According to r2SCANh, Mg2ZnMoO6 (space group R3) has a heat of formation of -2.34 eV atom⁻¹. According to r2SCAN+U+rVV10, TiVBr4F2 (space group P2/c) has a heat of formation of -1.99 eV atom⁻¹.